Computed values

HSE06-D3(BJ)//r²SCAN+rVV10 predicts that the reaction MoCl5 → MoCl4* + Cl* at a full inhibitor layer of (dimethylamino)trimethylsilane (bound by SiMe3(NMe2) + F* → C2H6N* + SiC3H9F; 2.5 per nm²) on a-HfO2 with 6.7 F/nm² (1.19 nm² of surface per supercell) (remark: not checked against measurements; a surface atom is drawn up, over an unknown barrier; one patch of a glass that a learned potential made; the slab has a lower form) has a reaction energy (from the separated reactants to the adsorbed products) of -1.90 eV.
transition-state theory on optB88-vdW//r²SCAN+rVV10 predicts that the reaction [CHO2]* + Mo(CO)6 → [CHO2]Mo(CO)5* + CO at a full inhibitor layer of HCOOH (bound by HCOOH → CHO2* + ½ H2; 5.6 per nm²) on bare TiN(100) (1.78 nm² cell, gas at 10 Pa) (remark: not checked against measurements; from a constrained structure, not a true saddle; its electronic state is in doubt; with estimated vibrations) has a Arrhenius activation energy of the reaction from the adsorbed state (250 °C) of 1.72 eV and a log10 of the rate constant of the reaction from the adsorbed state in s⁻¹ (250 °C) of -6.0.
ωB97M-V//r²SCAN+rVV10 predicts that the reaction O-H* + Ir(MeCp)(chd) → O-Ir(MeCp)(chd·H)* (Ir(MeCp)(chd) = (1,3-cyclohexadiene)(methylcyclopentadienyl)iridium) at a full inhibitor layer of (dimethylamino)trimethylsilane (bound by SiMe3(NMe2) + H* → SiC3H9* + C2H7N; 2.8 per nm²), less one molecule per cell, on amorphous SiO2 with 4.1 OH per 100 Å² of surface (1.45 nm² of surface per supercell) (remark: not checked against measurements; one patch of a glass that a learned potential made; the slab has a lower form) has a transition-state energy (relative to the separated reactants) of 1.44 eV, an activation barrier (from the adsorbed state) of 2.25 eV, a shift of the transition-state energy by the inhibitor (inhibited less uninhibited surface, each at its best site) of 1.41 eV and a reaction energy (from the separated reactants to the adsorbed products) of 0.35 eV.
transition-state theory on rev-vdW-DF2//r²SCAN+rVV10 predicts that the reaction HfCp2Me2 → C12H15Hf* + H* (by C-H scission; HfCp2Me2 = bis(cyclopentadienyl)dimethylhafnium) at a full inhibitor layer of 3-hexyne (bound by hexyne → C6H9* + ½ H2; 3.2 per nm²) on bare Ru(0001) surface (surface cell area 1.57 nm², p = 10 Pa) (remark: not checked against measurements; the inhibitors move aside, over an unknown barrier; with estimated vibrations) has a Arrhenius activation energy of the reaction from the adsorbed state (250 °C) of 2.60 eV, a log10 of the rate constant of the reaction from the adsorbed state in s⁻¹ (250 °C) of -14.5, a log10 of the reverse rate constant in s⁻¹ (250 °C) of 3.5 and a log10 of the reaction probability per collision (250 °C) of -27.8.